Calculated properties

crystal & space group & case & theory & theoretical band gap [eV] \\
\hline
Cd3GeS3Te & Amm2 & -4.5% biaxial strain in the (001) plane, other dimensions held & hybrid DFT (HSE06) & 1.56 \\
Cu$_{2}$CdSnS$_{2}$Se$_{2}$ & C2, #5 & - & GW (G0W0 from r2SCAN) & 0.32 \\